DFT results

- V₂PdS₆ [P3̄1m], double counting: fixed, bands: pbesol, kelvin: 600: PBEsol+DMFT at 600 K with a fixed double counting magnetic-ion share of the DMFT DOS at the gap edge where that share is smaller (0 if gapless or if a wide band sets the gap) 0.00 %
- GaPdMn₂ [I4/mmm]: DFT-r2SCAN D_calc 7.98 g cm⁻³, energy relative to competing phases 55 meV per atom, atomisation energy per atom 3.70 eV atom⁻¹, total DOS at the Fermi energy 0.44 per eV per atom
- MnLaF₆ [P1̄]: r2SCAN+U ΔHf -3.64 eV atom⁻¹
- Zn₅AgCo₄ [C222₁]: DFT-PBEsol modulus of elasticity in shear 61 GPa, Young's modulus of elasticity 162 GPa
- YPSe₃ [P1̄]: r2SCAN+rVV10 calculated bandgap energy 1.32 eV
- Nb₄As₃ [Cmcm]: DFT-r2SCAN D_calc 8.08 g cm⁻³, energy relative to competing phases 24 meV per atom, atomisation energy per atom 5.61 eV atom⁻¹, total DOS at the Fermi energy 0.50 per eV per atom
- RhVS4 [P41]: r2SCAN+rVV10 average volume per atom 17.6 Å3/atom
- HfInPSe₆ [P1̄]: r2SCAN+rVV10 average volume per atom 26.8 Å3/atom
- Cr₄Si₃ [P2]: DFT-r2SCAN D_calc 5.61 g cm⁻³, energy relative to competing phases 45 meV per atom, atomisation energy per atom 4.17 eV atom⁻¹, total DOS at the Fermi energy 0.49 per eV per atom
- Rb3K4Mg8Ga8(NO)F48·H2O [P1], (1-11) surface: DFT-r2SCAN surface formation energy 0.52 J/m^2
- ZrScSrN₃ [C2/c]: DFT-r2SCAN magnetic moment per atom 0.00 μ_B/atom
- Ti3CrCo4Si4 [Pm]: DFT-r2SCAN modulus of elasticity in shear 115 GPa, Young's modulus of elasticity 282 GPa